## cubic KTO, +1.6% (001) biaxial strain, out-of-plane dimension fixed
MACE-MPA-0 (machine-learned potential) results
energy relative to the unstrained cell: 8.908 meV/atom
mean in-plane stress, positive in tension: 6.545 GPa

## ordered AlP0.2As0.8 (space group R3m), -1% isotropic strain within the (0001) plane
GFN1-xTB (tight binding) results
energy relative to the unstrained cell: 1.891 meV/atom
mean in-plane stress, positive in tension: -1.421 GPa

## WS2 (space group P63/mmc), +3% biaxial strain in the (0001) plane
SevenNet-0+D3(BJ) (machine-learned potential) results
energy relative to the unstrained cell: 26.13 meV/atom
mean in-plane stress, positive in tension: 7.625 GPa

## orthorhombic CaCl2 (space group Pnnm), +1.2% biaxial strain in the (010) plane
GGA-PBE results
remark: doubtful: the cell may not be fully relaxed
energy relative to the unstrained cell: 0.668 meV/atom
mean in-plane stress, positive in tension: 0.384 GPa

## ordered Hg0.2Zn0.8S (space group R3m), uniaxial strain ε = +1% along [1-100]
MACE-MPA-0 (machine-learned potential) results
energy relative to the unstrained cell: 0.477 meV/atom
uniaxial stress, positive in tension: 0.717 GPa

## MgCd4O5 (space group Cm), +1% uniaxial strain along [010]
PET-OMAD-S+D3(BJ) (machine-learned potential) results
energy relative to the unstrained cell: 0.245 meV/atom
uniaxial stress, positive in tension: 0.505 GPa

## PbSnO2, sheet, +4% biaxial strain in its plane
WC results
energy relative to the unstrained cell: 20.54 meV/atom
mean in-plane stress, positive in tension: 2.130 N/m

## Co4GeSi3 (space group R3), +3.6% shear strain between [0001] and [11-20]
LDA results
energy relative to the unstrained cell: 5.079 meV/atom
shear stress: 4.200 GPa

## InGaSe3 (indium gallium selenide), free-standing 2D crystal, +2% in-plane uniaxial strain perpendicular to the shortest lattice vector
GGA-PBE results
energy relative to the unstrained cell: 2.131 meV/atom
uniaxial stress, positive in tension: 1.291 N/m

## TiWSi4 (titanium tungsten silicide) (space group Amm2), -2.4% isotropic strain within the (001) plane
PET-OMat-S (machine-learned potential) results
energy relative to the unstrained cell: 14.47 meV/atom
mean in-plane stress, positive in tension: -6.825 GPa

## zinc-blende ZnSe, uniaxial strain ε = +1% along [111]
Stillinger-Weber (force field) results
energy relative to the unstrained cell: 0.562 meV/atom
uniaxial stress, positive in tension: 0.802 GPa

## antimony(III) telluride (Sb2Te3) (space group R-3m), -2% isotropic strain within the (0001) plane
PBE+D3(BJ) results
energy relative to the unstrained cell: 5.834 meV/atom
mean in-plane stress, positive in tension: -1.452 GPa

## 10H-zinc sulphide (space group P6_3mc), uniaxial strain ε = +1.5% along [0001]
LDA results
energy relative to the unstrained cell: 1.637 meV/atom
uniaxial stress, positive in tension: 1.850 GPa

## W3Ge2Si4 (space group Cm), +0.75% isotropic strain within the (100) plane
LDA results
energy relative to the unstrained cell: 2.246 meV/atom
mean in-plane stress, positive in tension: 3.990 GPa

## 27R-silicon carbide (space group R3m), uniaxial strain ∥ [1-100]: -2.4%, transverse dimensions constant
EDIP (force field) results
energy relative to the unstrained cell: 8.369 meV/atom
uniaxial stress, positive in tension: -10.90 GPa

## Fe3CoNi2 (space group C2/m), +2% uniaxial strain along [001], other dimensions held
GGA-PBE results
remark: doubtful
energy relative to the unstrained cell: 4.304 meV/atom

## ordered Sn0.5Ge0.5O2 (space group Cmmm), uniaxial strain ε = +2.4% along [010]
r²SCAN results
energy relative to the unstrained cell: 7.504 meV/atom
uniaxial stress, positive in tension: 9.557 GPa

## wolframite-type iron(II) tungstate, uniaxial strain ε = -2% along [001]
PET-OMat-S (machine-learned potential) results
energy relative to the unstrained cell: 2.528 meV/atom
uniaxial stress, positive in tension: -3.451 GPa

## ordered Mg0.5Zn0.5SiO3 (space group Cm), +1.5% (100) biaxial strain, out-of-plane dimension fixed
GGA-PBEsol results
energy relative to the unstrained cell: 5.593 meV/atom
mean in-plane stress, positive in tension: 6.134 GPa

## B6N5P (space group Cm), +2.4% biaxial strain in the (001) plane
MACE-MPA-0 (machine-learned potential) results
energy relative to the unstrained cell: 13.53 meV/atom
mean in-plane stress, positive in tension: 12.63 GPa

## ordered Ga0.5Al0.5P (space group Pmn2_1), +3% (001) biaxial strain, out-of-plane dimension fixed
PET-OMAD-S+D3(BJ) (machine-learned potential) results
energy relative to the unstrained cell: 19.86 meV/atom
mean in-plane stress, positive in tension: 5.051 GPa

## indium monoselenide (InSe), free-standing 2D crystal, in-plane εxx = εyy = +2%
PET-OMat-S (machine-learned potential) results
energy relative to the unstrained cell: 4.355 meV/atom
mean in-plane stress, positive in tension: 0.582 N/m

## HfTi2N3 (hafnium titanium nitride) (space group I4/mmm), +2.4% (100) biaxial strain, out-of-plane dimension fixed
SevenNet-0 (machine-learned potential) results
energy relative to the unstrained cell: 23.01 meV/atom
mean in-plane stress, positive in tension: 14.45 GPa

## NiAs-type titanium monoantimonide (space group P6_3/mmc), uniaxial strain ε = +3% along [0001]
PET-OMat-S (machine-learned potential) results
energy relative to the unstrained cell: 4.068 meV/atom
uniaxial stress, positive in tension: 1.859 GPa